Relaxed structures from a DFT study of an O vacancy near the interface of amorphous Al2O3 on monolayer MoS2

They can include metastable forms and reference structures, such as a clean host or a free molecule. Learned potentials proposed many of the starting structures, and made any amorphous part.

A periodic cell (Al120H16Mo32O187S64, charge +2), relaxed in HSE06+D3(BJ):
419
Lattice="12.6898 10.9897 0 -12.6898 10.9897 0 0 0 19.6064" pbc="T T T"
S 0.43 1.742 1.619
S -4.309 4.475 1.562
S -1.129 4.479 1.556
S 2.034 4.479 1.572
S -5.893 7.217 1.57
S -2.727 7.23 1.561
S 0.458 7.228 1.55
S 3.638 7.22 1.56
S 6.799 7.225 1.569
S -10.636 9.962 1.578
S -7.469 9.964 1.558
S -4.304 9.966 1.563
S -1.158 9.97 1.582
S 2.057 9.97 1.586
S 5.221 9.973 1.569
S 8.382 9.971 1.568
S -9.058 12.721 1.557
S -5.889 12.721 1.556
S -2.714 12.719 1.569
S 0.435 12.735 1.635
S 3.632 12.725 1.574
S 6.796 12.722 1.569
S 9.967 12.718 1.569
S -7.476 15.467 1.56
S -4.302 15.468 1.559
S -1.121 15.468 1.565
S 2.034 15.463 1.595
S 5.209 15.462 1.571
S -2.725 18.222 1.563
S 0.459 18.211 1.555
S 3.635 18.199 1.564
S -1.161 20.958 1.579
Mo -2.716 3.571 3.1
Mo 0.448 3.58 3.123
Mo 3.629 3.56 3.099
Mo -4.304 6.303 3.101
Mo -1.13 6.314 3.086
Mo 2.044 6.315 3.095
Mo 5.214 6.301 3.104
Mo -9.047 9.04 3.099
Mo 3.644 9.043 3.104
Mo -5.885 9.055 3.103
Mo -2.726 9.056 3.114
Mo 0.44 9.05 3.098
Mo 6.803 9.057 3.109
Mo 9.962 9.057 3.116
Mo -10.643 11.81 3.098
Mo -7.477 11.802 3.093
Mo -4.308 11.8 3.095
Mo -1.143 11.794 3.122
Mo 2.048 11.812 3.114
Mo 5.214 11.804 3.109
Mo 8.38 11.802 3.104
Mo 11.546 11.795 3.116
Mo -5.89 14.552 3.099
Mo -2.714 14.561 3.101
Mo 0.448 14.57 3.143
Mo 3.628 14.55 3.119
Mo 6.799 14.551 3.11
Mo -4.304 17.296 3.099
Mo -1.131 17.304 3.092
Mo 2.043 17.303 3.107
Mo 5.213 17.289 3.111
Mo 0.439 20.039 3.096
S 0.454 1.732 4.645
S -4.299 4.475 4.645
S -1.138 4.508 4.629
S 2.048 4.491 4.642
S -5.887 7.223 4.642
S -2.712 7.219 4.634
S 0.454 7.222 4.633
S 3.63 7.215 4.643
S 6.801 7.22 4.642
S -10.652 9.957 4.597
S -7.473 9.973 4.636
S -4.309 9.975 4.648
S 2.037 9.953 4.606
S 5.217 9.97 4.647
S -9.055 12.715 4.627
S -5.893 12.718 4.634
S -2.727 12.728 4.629
S 3.634 12.715 4.646
S 6.799 12.72 4.649
S 9.968 12.73 4.632
S -7.476 15.458 4.641
S -4.304 15.465 4.64
S -1.145 15.501 4.638
S -2.716 18.211 4.637
S 0.451 18.216 4.638
S 3.63 18.21 4.648
S -1.135 9.961 4.652
S 8.382 9.975 4.654
S 0.451 12.719 4.661
S 2.047 15.484 4.662
S 5.216 15.462 4.654
S -1.134 20.954 4.65
H -10.73 10.661 6.607
H 1.974 10.651 6.619
H -4.378 6.987 6.768
H -4.32 17.976 6.802
H -3.805 12.735 6.942
H 8.86 12.648 6.965
O -1.285 3.45 7.292
H -9.493 13.28 7.346
O -1.27 14.458 7.303
O 2.241 2.609 7.383
H 3.186 13.251 7.36
O 2.226 13.572 7.403
O -10.481 10.892 7.511
O 2.213 10.88 7.526
O -1.031 6.48 7.718
O -4.179 6.86 7.703
O -2.144 9.07 7.708
O -4.152 17.864 7.745
O -2.134 20.073 7.722
O -0.395 0.618 7.833
O -0.408 11.601 7.844
O 9.347 12.531 7.78
O -3.333 12.587 7.761
O -7.961 13.046 7.838
O 4.71 13.012 7.807
O -1.035 17.48 7.755
O 0.708 8.851 7.911
O 0.718 19.832 7.893
Al -1.581 1.959 8.049
O 6.652 15.523 7.991
O 3.903 4.802 8.111
O 1.085 5.306 8.067
Al -1.561 12.967 8.054
O -6.018 15.541 8.119
O 3.884 15.772 8.06
O 1.085 16.287 8.086
Al -0.659 4.778 8.164
Al -2.451 7.459 8.179
Al -0.662 15.781 8.193
Al -2.433 18.476 8.241
Al 1.271 1.321 8.265
Al 0.724 7.09 8.313
O 2.711 7.559 8.307
Al -0.723 9.841 8.259
Al 1.264 12.289 8.285
Al 0.736 18.075 8.32
O 2.724 18.55 8.33
Al -0.704 20.838 8.255
Al 2.257 4.071 8.425
O -8.134 9.927 8.398
O 4.571 9.906 8.411
Al 5.271 14.575 8.401
Al 2.262 15.044 8.427
O -7.084 7.112 8.537
Al -10.249 9.347 8.475
Al 2.452 9.34 8.488
Al -7.416 14.595 8.468
Al -5.574 6.047 8.589
O 5.622 7.145 8.582
Al -5.557 17.088 8.631
Al -7.494 11.602 8.694
Al 5.183 11.592 8.705
Al 3.956 17.385 8.747
Al 3.964 6.438 8.759
O 0.499 2.744 9.248
O -5.832 12.111 9.151
O 6.84 12.076 9.161
Al -7.22 8.704 9.287
O 0.479 13.708 9.273
Al 5.523 8.745 9.352
Al -4.067 12.436 9.398
Al 8.591 12.397 9.418
O -10.384 12.1 9.704
O 2.266 12.05 9.735
O -1.99 1.906 9.795
O -2.014 12.913 9.798
O -1.099 4.688 9.889
O -2.584 7.092 9.873
O -1.113 15.68 9.916
O -2.553 18.138 9.948
O 0.193 7.26 10.026
O 0.22 18.24 10.027
O -0.652 20.911 10.049
O 2.682 3.802 10.115
O -0.675 9.928 10.058
O -3.355 10.963 10.083
O 2.705 14.758 10.108
O -5.871 9.337 10.158
O -10.567 9.649 10.237
O 9.328 10.97 10.178
O 5.296 14.388 10.2
O -5.117 6.168 10.298
O 6.871 9.351 10.252
O 2.138 9.594 10.268
O -7.412 14.373 10.296
O -5.088 17.258 10.334
O 3.686 6.202 10.519
O -7.821 11.545 10.513
O 4.844 11.521 10.513
O 3.734 17.131 10.509
Al 1.685 2.478 10.642
Al -0.867 3.045 10.676
Al -1.175 6.263 10.728
O -4.64 13.511 10.711
Al 1.699 13.456 10.652
O 8.04 13.557 10.651
Al -0.861 14.027 10.688
O -8.083 8.56 10.822
Al 11.089 11.243 10.787
Al -1.621 11.266 10.778
Al -6.425 12.894 10.833
Al -1.151 17.263 10.768
O 4.626 8.596 10.856
Al 0.517 8.798 10.922
Al -4.489 10.013 10.941
Al -9.579 11.121 10.917
Al 3.118 11.101 10.95
Al 6.24 12.912 10.858
Al 0.552 19.781 10.911
Al 3.977 4.511 11.1
Al 8.21 10.063 11.124
Al 4.047 15.437 11.107
Al -3.749 7.058 11.272
O -0.164 1.189 11.372
O -0.205 12.164 11.414
Al -3.709 18.111 11.355
Al 3.355 7.636 11.59
Al -7.11 9.926 11.639
Al 3.412 18.524 11.604
O -3.546 8.775 11.706
Al 5.615 9.977 11.706
O 0.578 3.309 11.836
Al -5.839 5.592 11.786
O 0.581 14.279 11.841
Al -5.844 16.68 11.775
O 9.172 8.803 11.878
O -5.617 11.15 11.852
O 7.051 11.176 11.988
O -2.087 3.42 12.054
O -2.475 6.127 12.078
O 2.576 12.638 12.14
O -10.103 12.675 12.13
Al -3.832 14.123 12.113
Al 8.865 14.094 12.071
O -2.092 14.368 12.077
O -2.485 17.085 12.13
O 1.758 18.89 12.116
O 1.69 7.924 12.152
O 5.307 5.054 12.28
O -0.146 5.701 12.286
O 5.336 15.958 12.309
O -0.132 16.666 12.276
O -0.633 19.389 12.335
O -0.698 8.449 12.363
O -8.808 10.333 12.366
O 3.88 10.321 12.421
O 10.602 10.805 12.508
O -2.213 10.865 12.491
O 2.897 4.405 12.648
O 5.88 13.278 12.617
O -5.008 15.324 12.608
O 2.911 15.353 12.626
O -4.949 4.312 12.675
O -4.933 6.789 12.72
O 7.749 6.781 12.81
O -6.659 13.264 12.844
Al 0.694 1.612 12.869
Al -2.255 9.133 12.925
Al 0.697 12.594 12.891
Al 1.001 4.461 13.116
Al -1.729 4.863 13.076
Al 0.385 7.183 13.149
O 6.212 9.038 13.135
O -6.481 9.105 13.114
Al 1.041 15.435 13.111
Al -1.705 15.82 13.094
Al 0.466 18.137 13.13
Al -2.109 20.098 13.068
O 3.98 7.191 13.25
O 8.815 12.781 13.211
O -3.937 12.858 13.345
O 4.04 18.134 13.274
Al -5.507 12.012 13.389
Al -6.736 14.928 13.544
Al 7.081 12.242 13.603
Al -9.523 13.711 13.643
Al 3.207 13.702 13.616
O -11.332 11.04 13.674
O 1.356 11.039 13.719
Al 10.315 12.037 13.698
Al -2.374 12.073 13.744
Al 6.106 14.805 13.691
Al -9.597 10.82 13.794
Al 3.1 10.846 13.846
Al 3.374 5.663 13.962
Al 3.437 16.587 13.982
O -0.695 1.545 14.094
O 1.465 2.87 14.147
Al -4.524 5.713 14.072
Al -7.762 8.436 14.09
Al 4.892 8.449 14.101
O -0.698 12.552 14.123
O 1.484 13.854 14.146
Al -4.505 16.59 14.053
O 1.599 16.876 14.115
O 1.549 5.895 14.16
O -0.494 4.336 14.331
O -3.015 4.755 14.316
O -0.478 15.329 14.334
O -3.048 15.585 14.296
O -3.315 8.835 14.359
O 4.363 3.858 14.505
O 9.478 8.581 14.479
O 4.357 14.87 14.481
O -8.952 12.256 14.582
O 3.721 12.284 14.642
O -0.641 7.129 14.72
Al 7.471 9.146 14.699
Al -5.15 9.157 14.716
O -0.577 18.126 14.665
O 6.942 10.9 14.772
O -5.697 10.982 14.765
O 6.885 13.603 14.813
O -5.973 15.912 14.82
O 6.611 16.248 14.785
O -9.028 9.51 14.851
O 3.669 9.534 14.908
O -0.987 20.727 14.868
O -0.989 9.783 14.988
Al -12.441 10.95 15.033
Al 0.271 10.959 15.094
O 9.783 11.398 15.203
O -2.918 11.48 15.264
Al -0.099 2.807 15.394
O 6.031 8.209 15.414
O -6.634 8.301 15.418
Al -0.064 13.824 15.413
Al 0.074 5.614 15.68
O 3.769 5.971 15.676
O -4.141 6.591 15.655
Al 0.063 16.633 15.674
O -4.177 17.411 15.677
Al -2.553 18.121 15.724
Al -2.464 7.015 15.84
O 3.682 16.87 15.772
Al -2.757 4.289 16.032
Al -0.149 8.396 16.005
Al -2.649 9.798 15.975
Al 10.03 9.777 16.009
Al -0.136 19.365 15.968
O 1.191 9.597 16.122
Al -2.773 15.314 16.058
O 1.175 20.615 16.09
O 0.541 1.266 16.225
O -1.867 2.772 16.238
Al 4.433 15.332 16.245
O 0.541 12.28 16.262
Al -8.574 12.4 16.304
O -1.865 13.812 16.318
Al 4.309 4.414 16.412
Al -9.791 9.515 16.431
O -4.441 9.649 16.403
O 8.237 9.602 16.378
Al 4.098 12.431 16.385
O -1.69 16.655 16.368
O 0.691 4.089 16.499
O -1.636 5.58 16.469
Al 2.906 9.549 16.488
O 0.695 15.116 16.497
Al -5.566 5.51 16.554
O 0.995 6.966 16.633
Al -5.565 11.028 16.6
Al 7.076 11.011 16.604
Al 7.034 13.744 16.573
Al -5.565 16.463 16.564
O 0.989 17.995 16.604
O 3.359 2.92 16.745
Al 9.86 12.347 16.676
O -6.859 12.434 16.701
O -1.781 19.326 16.746
O -4.334 4.133 16.767
O -1.812 8.33 16.761
Al -2.783 12.373 16.757
O 3.376 14.002 16.803
O 5.751 12.306 16.857
O -4.359 15.051 16.865
Al 2.708 6.638 16.971
O 5.931 15.095 17.028
Al -7.089 8.108 17.106
Al 5.597 8.075 17.111
O -9.616 11.168 17.134
O 8.171 12.42 17.119
Al -5.651 13.777 17.073
O -6.814 15.089 17.112
Al 2.673 17.612 17.064
O -9.013 8.15 17.247
O 3.032 11.198 17.192
O 3.668 8.147 17.273
O -4.502 12.423 17.254
O -2.112 10.947 17.514
O 10.575 10.947 17.467
Al 2.005 3.724 17.563
O 6.344 6.64 17.583
O -6.312 6.7 17.593
O 5.96 9.771 17.633
O -6.761 9.859 17.591
Al -11.276 11.732 17.634
Al 2.008 14.823 17.615
Al 1.4 11.801 17.694
O 2.97 5.141 17.852
H 11.344 10.795 18.041
H -1.329 10.792 18.069
O 2.696 16.287 18.156
H 5.473 10.185 18.348
H -7.178 10.209 18.383
O 1.59 2.307 18.549
O -12.291 10.748 18.598
O 0.387 10.778 18.621
O 1.571 13.37 18.57
H 0.69 10.195 19.314
H 0.691 21.134 19.277
H 1.054 2.297 19.363
H 1.054 13.38 19.392

A periodic cell (Al120H16Mo32O187S64, charge +1, net moment 1 μB), relaxed in HSE06+D3(BJ):
419
Lattice="12.6898 10.9897 0 -12.6898 10.9897 0 0 0 19.6064" pbc="T T T"
S 0.445 18.208 1.549
S 0.419 1.743 1.629
S -4.319 4.47 1.563
S -1.137 4.472 1.566
S 2.02 4.469 1.592
S -5.905 7.214 1.569
S -2.738 7.225 1.563
S 0.447 7.218 1.554
S 3.623 7.209 1.565
S 6.784 7.217 1.573
S -10.648 9.961 1.577
S -7.482 9.963 1.562
S -4.319 9.964 1.565
S -1.171 9.964 1.579
S 2.043 9.96 1.582
S 5.207 9.963 1.568
S 8.369 9.965 1.57
S -9.071 12.72 1.567
S -5.905 12.717 1.564
S -2.731 12.714 1.569
S 0.421 12.729 1.626
S 3.62 12.718 1.567
S 6.785 12.715 1.566
S 9.956 12.715 1.574
S -7.493 15.459 1.569
S -4.32 15.462 1.563
S -1.138 15.463 1.56
S 2.021 15.458 1.587
S 5.198 15.457 1.565
S -2.741 18.218 1.563
S 3.623 18.197 1.559
S -1.176 20.957 1.581
Mo -2.73 3.566 3.105
Mo 0.436 3.575 3.14
Mo 3.615 3.555 3.115
Mo -4.318 6.299 3.101
Mo -1.143 6.31 3.091
Mo 2.031 6.308 3.105
Mo 5.2 6.295 3.112
Mo -9.061 9.035 3.098
Mo 0.427 9.044 3.096
Mo 3.629 9.036 3.105
Mo -5.899 9.05 3.105
Mo -2.739 9.052 3.114
Mo 6.79 9.051 3.111
Mo 9.949 9.053 3.118
Mo -10.656 11.805 3.104
Mo -7.489 11.797 3.101
Mo -4.323 11.796 3.1
Mo -1.155 11.79 3.118
Mo 2.035 11.806 3.106
Mo 5.2 11.798 3.105
Mo 8.366 11.797 3.106
Mo 11.533 11.792 3.122
Mo -5.904 14.546 3.107
Mo 3.615 14.545 3.111
Mo 6.785 14.546 3.107
Mo -2.728 14.556 3.101
Mo 0.435 14.565 3.134
Mo -4.318 17.29 3.102
Mo -1.144 17.299 3.087
Mo 2.03 17.298 3.099
Mo 5.199 17.284 3.107
Mo 0.425 20.034 3.092
S -4.317 4.471 4.645
S -1.156 4.506 4.637
S -5.902 7.216 4.642
S -2.727 7.217 4.635
S 0.44 7.221 4.636
S 3.617 7.213 4.65
S 6.789 7.216 4.646
S -10.668 9.947 4.595
S -7.487 9.965 4.64
S -4.322 9.969 4.65
S -1.146 9.958 4.649
S 2.023 9.95 4.603
S 5.203 9.967 4.646
S -9.069 12.706 4.637
S -5.905 12.712 4.643
S -2.737 12.723 4.63
S 3.619 12.71 4.638
S 6.783 12.715 4.646
S 9.949 12.724 4.638
S -4.314 15.46 4.644
S -1.155 15.496 4.633
S 5.201 15.456 4.648
S -2.726 18.205 4.636
S 0.439 18.209 4.632
S 3.616 18.202 4.644
S 0.441 1.723 4.656
S 2.035 4.488 4.659
S 8.368 9.97 4.656
S 0.44 12.715 4.653
S -7.487 15.454 4.652
S 2.034 15.479 4.654
S -1.145 20.947 4.651
H -10.702 10.623 6.593
H 1.974 10.665 6.615
H -4.346 6.979 6.767
H -4.346 17.967 6.781
H -3.814 12.675 6.95
H 9.032 12.903 7.044
O -1.283 3.483 7.324
H -9.47 13.295 7.345
H 3.2 13.277 7.342
O -1.277 14.462 7.291
O 2.256 2.606 7.382
O 2.242 13.602 7.383
O -10.43 10.869 7.486
O 2.236 10.909 7.511
O -1.024 6.551 7.693
O -4.158 6.883 7.708
O -2.126 9.126 7.693
O -1.028 17.484 7.731
O -4.166 17.859 7.722
O -2.121 20.07 7.672
O -0.345 0.615 7.845
O -0.386 11.626 7.823
O -3.334 12.569 7.77
O -7.953 13.022 7.821
O 4.722 13.031 7.791
O 0.744 8.88 7.887
O 9.448 12.604 7.854
O 0.739 19.838 7.876
Al -1.564 12.97 8.046
O 6.672 15.542 7.997
O 3.856 4.77 8.148
Al -0.67 4.86 8.119
O 1.083 5.324 8.075
O -6.056 15.541 8.072
O 3.905 15.795 8.057
O 1.093 16.299 8.061
Al 1.336 1.291 8.246
Al -1.454 2.002 8.15
Al -2.442 7.523 8.184
Al -0.689 9.868 8.244
Al -0.653 15.785 8.173
Al -2.436 18.477 8.199
Al -0.695 20.83 8.232
Al 0.764 7.123 8.307
O 2.722 7.567 8.329
Al 1.28 12.317 8.268
Al 0.747 18.084 8.306
O 2.739 18.548 8.316
O -8.106 9.911 8.423
O 4.548 9.9 8.424
Al 5.284 14.594 8.395
Al 2.277 15.07 8.414
Al 2.197 4.031 8.492
Al -10.213 9.34 8.476
Al 2.492 9.368 8.484
Al -7.439 14.581 8.454
Al -5.55 6.067 8.599
O -7.055 7.132 8.565
O 5.606 7.134 8.585
Al -5.571 17.071 8.613
Al -7.493 11.597 8.718
Al 5.171 11.6 8.689
Al 3.95 6.409 8.774
Al 3.982 17.407 8.754
O 6.837 12.067 9.125
O 0.515 2.75 9.22
O -5.831 12.091 9.172
Al -7.173 8.72 9.341
O 0.493 13.733 9.253
Al 5.513 8.731 9.36
Al -4.074 12.425 9.411
Al 8.56 12.381 9.399
O -10.327 12.078 9.682
O 2.294 12.09 9.712
O -1.107 4.794 9.848
O -2 12.916 9.788
O -1.829 1.913 9.908
O -2.578 7.181 9.884
O -1.102 15.694 9.895
O -2.56 18.146 9.903
O 0.221 7.301 10.008
O -0.645 9.947 10.04
O 0.231 18.249 10.014
O -0.662 20.877 10.017
O -3.351 10.973 10.128
O 2.71 14.792 10.098
O 2.631 3.746 10.178
O -5.822 9.332 10.228
O 6.873 9.357 10.233
O -10.541 9.631 10.237
O 9.366 11.009 10.16
O 5.298 14.399 10.191
O -5.085 6.183 10.305
O 2.151 9.645 10.255
O -7.43 14.35 10.261
O -5.089 17.216 10.311
O 3.693 6.163 10.534
O -7.807 11.518 10.538
O 4.854 11.546 10.491
O 3.743 17.156 10.513
Al 1.706 13.484 10.633
O 8.042 13.557 10.626
Al 1.621 2.368 10.665
Al -0.888 3.234 10.666
Al -1.164 6.361 10.736
O -4.64 13.54 10.69
Al -0.858 14.043 10.674
Al -1.15 17.281 10.736
Al -1.605 11.262 10.777
Al 11.215 11.267 10.801
Al 6.229 12.916 10.847
O -8.055 8.572 10.861
O 4.638 8.574 10.878
Al 0.563 8.828 10.909
Al -9.561 11.104 10.942
Al 3.13 11.135 10.94
Al -6.432 12.898 10.861
Al 0.564 19.794 10.902
Al -4.464 10.044 11.045
Al 3.978 4.457 11.11
Al 8.232 10.084 11.077
Al 4.048 15.46 11.104
Al -3.741 7.113 11.3
Al -3.717 18.113 11.312
O 0.13 0.966 11.375
O -0.188 12.182 11.389
Al 3.4 7.577 11.619
Al 3.42 18.545 11.62
Al -7.076 9.937 11.699
Al 5.633 9.968 11.714
O 0.511 3.253 11.841
Al -5.83 5.601 11.779
O -3.515 8.802 11.807
O 9.184 8.817 11.825
O 0.587 14.298 11.822
Al -5.841 16.644 11.77
O -5.603 11.151 11.946
O -2.111 3.504 12.021
O 7.065 11.173 11.97
O -2.448 6.196 12.084
O 1.74 7.923 12.133
O 2.586 12.665 12.119
Al -3.82 14.128 12.095
Al 8.86 14.103 12.053
O -2.085 14.404 12.055
O -2.465 17.122 12.084
O 1.76 18.898 12.12
O -0.126 5.696 12.243
O -10.073 12.656 12.155
O 5.328 4.993 12.268
O -0.649 8.439 12.323
O 5.342 15.966 12.296
O -0.125 16.687 12.263
O -0.627 19.412 12.329
O -8.793 10.324 12.413
O 3.909 10.357 12.404
O -2.152 10.844 12.494
O 10.646 10.831 12.489
O 5.889 13.275 12.605
O -4.984 15.32 12.649
O 2.908 15.377 12.622
O -4.958 4.31 12.665
O 2.882 4.395 12.662
O -4.934 6.789 12.727
O 7.762 6.795 12.749
O -6.693 13.263 12.738
Al 0.738 1.552 12.91
Al 0.708 12.607 12.866
Al -2.16 9.129 13.012
Al -2.126 20.11 13.014
Al 0.992 4.439 13.097
Al -1.736 4.916 13.076
Al 0.429 7.171 13.12
O 6.218 9.033 13.141
Al 1.034 15.449 13.098
Al -1.704 15.86 13.066
Al 0.459 18.157 13.126
O -6.472 9.058 13.155
O 8.834 12.787 13.188
O 4.003 7.153 13.298
O -3.895 12.848 13.295
O 4.027 18.138 13.297
Al -5.528 12.105 13.495
Al 7.097 12.241 13.592
Al -9.511 13.697 13.628
Al 3.203 13.709 13.606
Al -6.644 14.882 13.588
O 1.369 11.046 13.682
Al 10.328 12.039 13.698
Al -2.358 12.068 13.712
Al 6.102 14.803 13.677
Al -9.561 10.828 13.849
Al 3.111 10.846 13.83
O -11.292 11.03 13.77
Al 3.345 5.642 13.994
Al 3.419 16.594 13.993
O -0.688 1.555 14.082
O 1.47 2.867 14.14
Al -4.554 5.716 14.083
O 1.536 5.902 14.127
Al -7.769 8.428 14.129
Al 4.91 8.44 14.116
O -0.685 12.552 14.092
O 1.484 13.862 14.128
Al -4.522 16.672 14.061
O 1.584 16.883 14.125
O -0.503 4.348 14.303
O -3.032 4.786 14.298
O -0.482 15.336 14.31
O -3.031 15.698 14.274
O 9.481 8.637 14.444
O -3.254 8.694 14.433
O 4.39 3.838 14.458
O 4.353 14.869 14.469
O -8.959 12.28 14.637
O 3.717 12.287 14.631
O -0.636 7.143 14.655
Al -5.167 9.131 14.735
Al 7.496 9.148 14.712
O -0.589 18.141 14.662
O -5.708 10.934 14.774
O 6.958 10.903 14.763
O 6.891 13.603 14.798
O -6.061 16.132 14.783
O 6.584 16.237 14.785
O -9.019 9.514 14.911
O 3.661 9.524 14.884
O -0.988 9.765 14.878
O -0.974 20.746 14.91
Al 0.262 10.962 15.042
Al -12.425 10.95 15.095
O -2.901 11.441 15.215
O 9.783 11.418 15.198
Al -0.1 2.83 15.384
O 6.034 8.234 15.436
Al -0.068 13.824 15.386
O -6.646 8.271 15.457
Al 0.052 5.641 15.658
O -4.19 6.573 15.678
Al -2.521 7.104 15.741
Al 0.072 16.635 15.657
O -4.179 17.507 15.666
Al -2.527 18.12 15.715
O 3.648 5.841 15.769
O 3.669 16.859 15.785
Al -2.767 4.336 16.021
Al -0.147 8.39 15.955
Al -2.648 9.801 15.991
Al 10.042 9.793 16.001
Al -2.747 15.323 16.011
Al -0.138 19.371 15.983
O 1.168 9.622 16.091
O 0.519 1.295 16.249
O -1.879 2.81 16.221
Al 4.447 4.323 16.214
O 0.534 12.274 16.227
O -1.86 13.804 16.246
Al 4.437 15.323 16.232
O 1.167 20.618 16.168
O -1.668 5.654 16.405
O -4.435 9.637 16.404
O 8.25 9.616 16.383
Al -8.602 12.429 16.373
Al 4.092 12.423 16.375
O -1.669 16.657 16.369
O 0.688 4.117 16.466
Al -9.796 9.533 16.487
Al 2.886 9.53 16.46
O 0.697 15.109 16.475
Al -5.575 5.508 16.562
O 0.971 7.008 16.58
Al -5.592 11.016 16.613
Al 7.08 11.011 16.6
Al 7.035 13.742 16.56
Al -5.63 13.752 16.647
Al -5.549 16.494 16.559
O 0.984 17.993 16.601
O -1.788 8.352 16.732
Al -2.805 12.38 16.689
Al 9.858 12.376 16.665
O -1.787 19.332 16.75
O 3.378 3.016 16.788
O -4.339 4.131 16.759
O 5.746 12.301 16.841
O -6.914 12.352 16.768
O 3.375 13.998 16.794
O -4.327 15.098 16.763
O -6.756 15.082 17.03
O 5.926 15.08 17.026
Al 2.644 6.617 17.067
Al -7.1 8.087 17.144
Al 5.588 8.076 17.128
O 8.167 12.425 17.114
Al 2.661 17.607 17.079
O -9.657 11.198 17.183
O 3.024 11.183 17.17
O -4.507 12.426 17.153
O -9.029 8.145 17.284
O 3.652 8.135 17.251
O -2.102 10.97 17.47
O 10.575 10.977 17.462
Al 1.991 3.828 17.592
O -6.34 6.667 17.624
O 6.35 6.651 17.603
O -6.738 9.811 17.643
O 5.962 9.775 17.643
Al 2 14.813 17.601
Al -11.308 11.786 17.672
Al 1.386 11.783 17.658
H -1.33 10.817 18.04
H 11.34 10.839 18.044
O 2.648 5.296 18.161
O 2.663 16.279 18.168
H 5.466 10.201 18.346
H -7.176 10.197 18.406
O 1.568 2.371 18.546
O 1.558 13.352 18.543
O 0.371 10.784 18.61
O -12.332 10.828 18.655
H 0.645 21.114 19.233
H 0.67 10.169 19.276
H 1.057 2.377 19.372
H 1.042 13.355 19.366
